DFT results

PBEsol on HSE06 geometries predicts that Zn-site Bi in ZnO (charge +2, spin 1/2, about C3v symmetry, nucleus: Zn with 4 O at 1.92 to 2.05 Å, 2.05 Å from the atom with the most spin, mean of 6 alike) (remark: another electronic state than HSE06's; not a gapped ground state in this method) has a zinc-67 nuclear quadrupole coupling constant (NQCC) of 17.9 MHz and a spin-up minus spin-down electron count in the atom's Voronoi cell of 0.003 electrons.
PBEsol on HSE06 geometries predicts that Ti on In's site next to Zn on In's site in bixbyite In2O3 (Ia-3) (charge +1, spin 1/2, on the In site with 6 O at a mean 2.19 Å and the In site with 6 O at a mean 2.19 Å, about C1 symmetry, nucleus: Zn with 4 O at 1.98 to 2.13 Å, part of the defect, 2.68 Å from the atom with the most spin) (remark: a lower, rearranged state exists) has a zinc-67 nuclear quadrupole coupling constant (NQCC) of -7.74 MHz and a spin-up minus spin-down electron count in the atom's Voronoi cell of 0.019 electrons.
PBEsol on HSE06 geometries gives the complex formed by Al-site Ga and Al-site Zn in AlN (charge +1, spin 1, about Cs symmetry, nucleus: Zn with 4 N at 1.92 to 2.15 Å, part of the defect, 2.15 Å from the atom with the most spin) a zinc-67 nuclear quadrupole coupling constant (NQCC) of -34.9 MHz and a spin-up minus spin-down electron count in the atom's Voronoi cell of 0.114 electrons.